Calculated properties

substitutional Bi on the Ir site in amorphous Ir45Ta55 (mean across local environments, one per site) was studied in RPBE on r2SCAN geometries (remark: not checked against measurements; a learned potential made the glass; only 1 site gave a value; sites were chosen for an easy hop of the host's atom), where its impurity–vacancy binding energy with a neighboring V_Ir (positive values mean attraction) equals 0.31 eV and its jump barrier into an adjacent iridium vacancy equals 0.28 eV.